{"formula": "Ag3BiTe4", "sg": "I-42m", "xc": "hybrid DFT (HSE06)", "calculated band gap [eV]": 0.0}
{"formula": "tetragonal Sn₂Mn₂Ca", "sg": "#139", "xc": "hybrid DFT (HSE06)", "calculated band gap [eV]": 0.0}
{"formula": "orthorhombic BiCu₂Ag", "sg": "#59", "case": "on the lattice of InCu2Bi", "xc": "r2SCAN+SOC", "calculated band gap [eV]": 0.0}
{"formula": "Bi2Se3", "sg": "P21/m", "xc": "HISS", "calculated band gap [eV]": 1.6, "experiment": "Bi2Se3 (R-3m): band gap 0.3 eV (298 K)"}
{"formula": "trigonal In₂CdPd₉", "sg": "#164", "xc": "HISS", "calculated band gap [eV]": 0.0}
{"formula": "rhombohedral Nb₂LiKO₆", "sg": "#146", "xc": "hybrid DFT (HSE06)", "remark": "doubtful", "calculated band gap [eV]": 4.1}
{"formula": "orthorhombic GaLiSeS", "sg": "#24", "xc": "GLLB-SC", "calculated band gap [eV]": 4.3}
{"formula": "orthorhombic InK₃P₂", "sg": "#72", "xc": "hybrid DFT (HSE06)", "calculated band gap [eV]": 1.5}
{"formula": "tetragonal Cu₃Pd", "sg": "#139", "xc": "HSE03", "calculated band gap [eV]": 0.0, "experiment": "Cu3Pd (Fm-3m): band gap 0 eV (a metal, no gap)"}
{"formula": "monoclinic VMg₄PAs₆", "sg": "#8", "xc": "DFT (LDA)", "calculated band gap [eV]": 0.0}
{"formula": "InBiTa2O8", "sg": "P-1", "case": "+0.8% biaxial strain in the (001) plane", "xc": "hybrid DFT (HSE06)", "calculated band gap [eV]": 4.4}
{"formula": "rhombohedral HfCdO₃", "sg": "#148", "xc": "hybrid DFT (HSE06)", "calculated band gap [eV]": 4.4}
{"formula": "SrH2PbO2Cl2", "sg": "Cm", "xc": "DFT (PBEsol)", "calculated band gap [eV]": 3.5}
{"formula": "monoclinic In₂CaO₄", "sg": "#11", "xc": "DFT (r2SCAN)", "calculated band gap [eV]": 2.6, "experiment": "In2CaO4 (Pnma): band gap 3.2 eV (powder, approximate, RuO2-loaded photocatalyst)"}
{"formula": "CaCd3F8", "sg": "Pm-3m", "xc": "vdW-DF-cx", "calculated band gap [eV]": 3.6}
{"formula": "rhombohedral SiGe", "sg": "#166", "xc": "hybrid DFT (HSE06)", "calculated band gap [eV]": 1.0, "experiment": "Si0.5Ge0.5 (alloy, amorphous): optical gap 1.45 eV (film, hydrogenated a-Si,Ge:H, about 50 at.% Ge, glow discharge, Tauc plot)"}